First-principles data

Na5 S8 Ta1 W1 (space group P$\bar{4}$), element: Na, temperature: 600, vacancies: 2 by PET-MAD corrected by r2SCAN, by classical dynamics => log10 of the Na tracer diffusion coefficient (or its upper bound) at 600 K with 2% Na vacancies, from MD with a DFT-corrected potential -4.74 cm²/s, base-10 logarithm of the partial ionic conductivity of sodium at 600 K with 2% of Na sites unoccupied (value or upper bound) 0.33 log₁₀ of S/cm, activation energy of sodium self-diffusion with 2% vacancies on the sodium sublattice from molecular dynamics with a DFT-corrected interatomic potential 0.11 eV
Co1 Na1 O4 Ti1 (space group P2$_{1}$/m), element: Na, temperature: 600, vacancies: 2 by PET-MAD corrected by r2SCAN, by classical dynamics (remark: an upper limit) => log10 of the Na tracer diffusion coefficient (or its upper bound) at 600 K with 2% Na vacancies, from MD with a DFT-corrected potential -5.88 cm²/s, base-10 logarithm of the partial ionic conductivity of sodium at 600 K with 2% of Na sites unoccupied (value or upper bound) -0.91 log₁₀ of S/cm
Na23 S31 Sb7 (space group C2), element: Na, temperature: 600, vacancies: 2 by PET-MAD corrected by r2SCAN, by classical dynamics => log10 of the Na tracer diffusion coefficient (or its upper bound) at 600 K with 2% Na vacancies, from MD with a DFT-corrected potential -5.16 cm²/s, base-10 logarithm of the partial ionic conductivity of sodium at 600 K with 2% of Na sites unoccupied (value or upper bound) -0.18 log₁₀ of S/cm, activation energy of sodium self-diffusion with 2% vacancies on the sodium sublattice from molecular dynamics with a DFT-corrected interatomic potential 0.18 eV
Na2Ta2WS6 (space group Cmc21), element: Na, temperature: 600, vacancies: 2 by PET-MAD corrected by r2SCAN, by classical dynamics => log10 of the Na tracer diffusion coefficient (or its upper bound) at 600 K with 2% Na vacancies, from MD with a DFT-corrected potential -5.22 cm²/s, base-10 logarithm of the partial ionic conductivity of sodium at 600 K with 2% of Na sites unoccupied (value or upper bound) -0.39 log₁₀ of S/cm